{"compound": "ErH3O3", "space_group": "P63/m, No. 176", "method": "optPBE-vdW", "remark": "not the ground state; doubtful: it includes the strain energy of another functional's geometry", "E_f [eV per atom]": -1.94, "experiment": "formation enthalpy = -340.5 kcal/mol (298 K)"}
{"compound": "AlZn2CaSi", "space_group": "I-4m2, No. 119", "method": "DFT-PBEsol", "E_f [eV per atom]": -0.29}
{"compound": "Ni5Pt4", "space_group": "I4/mmm", "method": "PET-OMat-S (machine-learned potential)", "E_f [eV per atom]": -0.07}
{"compound": "Co4TiGe6", "space_group": "I-42m, No. 121", "method": "hybrid DFT (HSE06)", "remark": "doubtful: it includes the strain energy of another functional's geometry", "E_f [eV per atom]": -0.04}
{"compound": "ordered Mg0.5Cd0.25Hg0.25Te0.5Se0.5", "space_group": "P1, No. 1", "method": "DFT-PBEsol", "E_f [eV per atom]": -0.66}
{"compound": "Ta2Zr2Mg5", "space_group": "Immm, No. 71", "method": "AM05", "remark": "doubtful: it includes the strain energy of another functional's geometry", "E_f [eV per atom]": 0.14}
{"compound": "NiPdLa4", "space_group": "P4/mcc, No. 124", "method": "MACE-MPA-0 (machine-learned potential)", "E_f [eV per atom]": -0.35}
{"compound": "ordered MoSe1.6Te0.4", "space_group": "Cm, No. 8", "system": "two-dimensional structure, 1-layer", "method": "r²SCAN+D3(BJ)", "E_f [eV per atom]": -0.56}
{"compound": "MgCa3B16", "space_group": "Pm, No. 6", "method": "MACE-MPA-0 (machine-learned potential)", "E_f [eV per atom]": -0.19}
{"compound": "GaB4P4Sb", "space_group": "I-4, No. 82", "method": "PET-OMAD-S (machine-learned potential)", "E_f [eV per atom]": -0.20}
{"compound": "NiIr4W5", "space_group": "P4/mmm, No. 123", "method": "BEEF-vdW", "remark": "doubtful: it includes the strain energy of another functional's geometry", "E_f [eV per atom]": -0.18}
{"compound": "In4MgLiSr6", "space_group": "C2/m, No. 12", "method": "DFT-PBEsol", "E_f [eV per atom]": -0.33}
{"compound": "Co4Zn", "space_group": "I4/m", "method": "hybrid DFT (HSE06)", "remark": "doubtful: it includes the strain energy of another functional's geometry", "E_f [eV per atom]": -0.07}
{"compound": "HfTiNi2SiGe", "space_group": "Cm", "method": "mBEEF", "remark": "doubtful: it includes the strain energy of another functional's geometry", "E_f [eV per atom]": -0.79}
{"compound": "ordered YSc0.5Ga0.5N2", "space_group": "C2/m, No. 12", "method": "MACE-MPA-0+D3(BJ) (machine-learned potential)", "E_f [eV per atom]": -1.41}
{"compound": "Sn2Rh", "space_group": "Fm-3m, No. 225", "method": "DFT (r2SCAN)", "E_f [eV per atom]": -0.41}
{"compound": "Ga5AuTi6", "space_group": "Immm, No. 71", "method": "r²SCAN+SOC", "remark": "doubtful: it includes the strain energy of another functional's geometry", "E_f [eV per atom]": -0.53}
{"compound": "VTi2Se6", "space_group": "C2/m, No. 12", "method": "rVV10", "E_f [eV per atom]": -0.91}
{"compound": "CoMn2S5O", "space_group": "Cm, No. 8", "method": "hybrid DFT (HSE06)", "remark": "doubtful: it includes the strain energy of another functional's geometry", "E_f [eV per atom]": -0.52}
{"compound": "Cu4Pt3Pd", "space_group": "Im-3m, No. 229", "method": "PET-OMAD-S (machine-learned potential)", "E_f [eV per atom]": -0.10}
{"compound": "CuYSTe", "space_group": "R-3m, No. 166", "method": "DFT-PBEsol", "E_f [eV per atom]": -1.14}
{"compound": "CoMn8", "space_group": "I4/mmm, No. 139", "method": "DFT (r2SCAN)", "remark": "not the ground state; doubtful", "E_f [eV per atom]": 0.50}
{"compound": "Cs4Mg2SnSi", "space_group": "Amm2", "method": "SCAN", "remark": "doubtful: it includes the strain energy of another functional's geometry", "E_f [eV per atom]": -0.12}
{"compound": "TaZr2Si2", "space_group": "P4/mbm, No. 127", "method": "vdW-DF-C09", "remark": "doubtful: it includes the strain energy of another functional's geometry", "E_f [eV per atom]": -0.89}
{"compound": "CuCd2AlSe4", "space_group": "I-4", "method": "TM", "E_f [eV per atom]": -0.53}
{"compound": "Nb2TaZr", "space_group": "P4/mmm, No. 123", "method": "mBEEF", "remark": "doubtful: it includes the strain energy of another functional's geometry", "E_f [eV per atom]": 0.07}
{"compound": "Mg2BeSeS2", "space_group": "Cm, No. 8", "method": "AM05", "remark": "doubtful: it includes the strain energy of another functional's geometry", "E_f [eV per atom]": -1.07}
{"compound": "InScY2Na4Se8", "space_group": "C2/m, No. 12", "method": "PET-OMat-S (machine-learned potential)", "E_f [eV per atom]": -1.44}
{"compound": "W3V3N4", "space_group": "P4mm, No. 99", "method": "hybrid DFT (HSE06)", "remark": "doubtful: it includes the strain energy of another functional's geometry", "E_f [eV per atom]": -0.63}
{"compound": "CoCaLiH6", "space_group": "F-43m, No. 216", "method": "hybrid DFT (HSE06)", "E_f [eV per atom]": -0.48}
{"compound": "Mo2VO8", "space_group": "P-3m1, No. 164", "method": "DFT (r2SCAN)", "remark": "doubtful: it includes the strain energy of another functional's geometry", "E_f [eV per atom]": -2.22}
{"compound": "Ni5Fe", "space_group": "P4/mmm, No. 123", "method": "DFT (LDA)", "remark": "doubtful: it includes the strain energy of another functional's geometry", "E_f [eV per atom]": -0.01}